Calculated properties

crystal  space group  case  method  result  experimental value
ordered Ga0.5Al0.5Sb  P-4m2  -  an independent-particle absorption spectrum (r2SCAN+rVV10, shifted to HSE06's gap)  calculated height of the onset of absorption above the band gap 0.22 eV; birefringence at 589 nm 0.035; refractive index at 589 nm 4.21  -
indium monosulfide  R-3m  -  an independent-particle absorption spectrum (r2SCAN+rVV10, shifted to HSE06's gap)  calculated height of the onset of absorption above the band gap 0.07 eV; birefringence at 589 nm 0.239; refractive index at 589 nm 2.76  -
Ba2CaMg2As2F4  I4/mmm  gap: HSE06, wavelength: 193, thickness: 500  an independent-particle absorption spectrum (r2SCAN, shifted to HSE06's gap)  calculated height of the onset of absorption above the band gap 0.83 eV; refractive index at 193 nm 1.04; birefringence at 193 nm 0.045  -
Cs3NaCuSiAs3  P-6  -  an independent-particle absorption spectrum (r2SCAN, shifted to HSE06's gap)  calculated height of the onset of absorption above the band gap 0.12 eV; birefringence at 589 nm 1.310; refractive index at 589 nm 3.44  -
Be2In2Si2O7  Pc  -  an independent-particle absorption spectrum (r2SCAN, shifted to HSE06's gap)  calculated height of the onset of absorption above the band gap 0.42 eV; birefringence at 589 nm 0.344; refractive index at 589 nm 2.06  -
Rb3KTe4  Pbam  -  an independent-particle absorption spectrum (r2SCAN+rVV10, shifted to HSE06's gap)  calculated height of the onset of absorption above the band gap 0.42 eV; birefringence at 589 nm 0.842; refractive index at 589 nm 2.54  -
gallium selenide  Pnnm  -  an independent-particle absorption spectrum (r2SCAN, shifted to HSE06's gap)  calculated height of the onset of absorption above the band gap 0.47 eV; birefringence at 589 nm 1.272; refractive index at 589 nm 3.88  GaSe (phase not stated): size of the birefringence 0.373 (single crystal, negative (ne < no)), refractive index 2.6 (mid-infrared)
germanium telluride  P63mc  gap: HSE06, wavelength: 589, thickness: 500  an independent-particle absorption spectrum (r2SCAN, shifted to HSE06's gap)  calculated height of the onset of absorption above the band gap 0.81 eV; refractive index at 589 nm 3.36; birefringence at 589 nm 0.648  GeTe (R3m): refractive index 6
Ge5As4P25  P-1  gap: HSE06, wavelength: 589, thickness: 500  an independent-particle absorption spectrum (r2SCAN+rVV10, shifted to HSE06's gap)  calculated height of the onset of absorption above the band gap 0.06 eV; refractive index at 589 nm 3.66; birefringence at 589 nm 0.373  -
GaN3  C2/c  -  an independent-particle absorption spectrum (r2SCAN, shifted to HSE06's gap)  calculated height of the onset of absorption above the band gap 0.63 eV; birefringence at 589 nm 1.025; refractive index at 589 nm 2.52  -
Zn3Ge2Te5  R3m  -  an independent-particle absorption spectrum (r2SCAN, shifted to HSE06's gap)  calculated height of the onset of absorption above the band gap 0.03 eV; birefringence at 589 nm 0.320; refractive index at 589 nm 4.79  -
Cs2AuPO4  C2/m  gap: HSE06, wavelength: 589, thickness: 500  an independent-particle absorption spectrum (r2SCAN, shifted to HSE06's gap)  calculated height of the onset of absorption above the band gap 0.02 eV; refractive index at 589 nm 1.83; birefringence at 589 nm 0.306  -
ordered In0.5Ga0.5Se  P63mc  -  an independent-particle absorption spectrum (r2SCAN, shifted to HSE06's gap)  calculated height of the onset of absorption above the band gap 0.15 eV; birefringence at 589 nm 0.084; refractive index at 589 nm 2.98  -
Lu2ZnS4  P63mc  gap: HSE06, wavelength: 400, thickness: 500  an independent-particle absorption spectrum (r2SCAN, shifted to HSE06's gap)  calculated height of the onset of absorption above the band gap 1.20 eV; refractive index at 400 nm 2.73; birefringence at 400 nm 0.037  -
Ga4As4H4ICl3  Pm  -  an independent-particle absorption spectrum (r2SCAN+rVV10, shifted to HSE06's gap)  calculated height of the onset of absorption above the band gap 0.44 eV; birefringence at 589 nm 0.739; refractive index at 589 nm 2.66  -
TeSeO4  Cc  gap: HSE06, wavelength: 589, thickness: 500  an independent-particle absorption spectrum (r2SCAN+rVV10, shifted to HSE06's gap)  calculated height of the onset of absorption above the band gap 0.14 eV; refractive index at 589 nm 2.17; birefringence at 589 nm 0.294  -
Hf2TiNb3O9N3  P21  gap: HSE06, wavelength: 589, thickness: 500  an independent-particle absorption spectrum (r2SCAN, shifted to HSE06's gap)  calculated height of the onset of absorption above the band gap 0.01 eV; refractive index at 589 nm 2.62; birefringence at 589 nm 0.148  -
Na2Li2BaBi2  R-3m  -  an independent-particle absorption spectrum (r2SCAN, shifted to HSE06+D3's gap)  calculated height of the onset of absorption above the band gap 0.47 eV  -
Na6BP(PO4)2  Imm2  -  an independent-particle absorption spectrum (r2SCAN, shifted to HSE06's gap)  calculated height of the onset of absorption above the band gap 0.00 eV; birefringence at 589 nm 0.413; refractive index at 589 nm 1.83  -
Cu2FeRhO4  P2/m  gap: HSE06, wavelength: 193, thickness: 500  an independent-particle absorption spectrum (r2SCAN+U, shifted to HSE06's gap)  calculated height of the onset of absorption above the band gap 0.22 eV; refractive index at 193 nm 1.71; birefringence at 193 nm 0.088  -
Tl3MoF6  P21/c  gap: HSE06, wavelength: 215, thickness: 500  an independent-particle absorption spectrum (r2SCAN+U, shifted to HSE06's gap)  calculated height of the onset of absorption above the band gap 0.27 eV; refractive index at 215 nm 1.98; birefringence at 215 nm 1.270  -
Li2Ca5Si4S8  P-3m1  -  an independent-particle absorption spectrum (r2SCAN+rVV10, shifted to HSE06's gap)  calculated height of the onset of absorption above the band gap 0.01 eV; birefringence at 589 nm 0.067; refractive index at 589 nm 2.53  -
Fe5O6  P21  gap: HSE06, wavelength: 589, thickness: 30  an independent-particle absorption spectrum (r2SCAN+U, shifted to HSE06's gap)  calculated height of the onset of absorption above the band gap 0.02 eV; refractive index at 589 nm 2.32; birefringence at 589 nm 0.458  -
LaZnPO  P4/nmm  -  an independent-particle absorption spectrum (r2SCAN, shifted to HSE06's gap)  calculated height of the onset of absorption above the band gap 1.23 eV; birefringence at 589 nm 0.272; refractive index at 589 nm 3.08  -
LaBiO4  C2/c  -  an independent-particle absorption spectrum (r2SCAN, shifted to HSE06's gap)  calculated height of the onset of absorption above the band gap 0.16 eV  -
Ca2FeOsO6  P21/c  gap: own, wavelength: 589, thickness: 50  r2SCAN+U  calculated height of the onset of absorption above the band gap 0.06 eV; calculated Kane energy of the transition across the least direct gap 0.17 eV; refractive index at 589 nm 2.32; birefringence at 589 nm 0.232  -
ordered CaHf0.25Ti0.75SiO5  P-1  gap: G0W0, wavelength: 266, thickness: 500  an independent-particle absorption spectrum (r2SCAN, shifted to G0W0's gap)  calculated height of the onset of absorption above the band gap 0.12 eV; refractive index at 266 nm 2.06; birefringence at 266 nm 0.241  -
Mg3Al4C4S  P63/mmc  gap: HSE06, wavelength: 633, thickness: 500  an independent-particle absorption spectrum (r2SCAN, shifted to HSE06's gap)  calculated height of the onset of absorption above the band gap 1.36 eV; refractive index at 633 nm 2.66; birefringence at 633 nm 0.162  -
BaCuScTeSe2  Cmcm  -  an independent-particle absorption spectrum (r2SCAN+rVV10, shifted to HSE06's gap)  calculated height of the onset of absorption above the band gap 0.97 eV; birefringence at 589 nm 0.607; refractive index at 589 nm 3.34  -
Si3F10  P-1  -  an independent-particle absorption spectrum (r2SCAN, shifted to HSE06's gap)  calculated height of the onset of absorption above the band gap 0.00 eV; birefringence at 589 nm 0.340; refractive index at 589 nm 1.43  -
Si13F42  Pm  -  an independent-particle absorption spectrum (r2SCAN, shifted to HSE06's gap)  calculated height of the onset of absorption above the band gap 0.00 eV; birefringence at 589 nm 0.212; refractive index at 589 nm 1.37  -
BaNbF7  P21/m  gap: HSE06, wavelength: 589, thickness: 500  an independent-particle absorption spectrum (r2SCAN+rVV10, shifted to HSE06's gap)  calculated height of the onset of absorption above the band gap 0.13 eV; refractive index at 589 nm 1.62; birefringence at 589 nm 0.015  -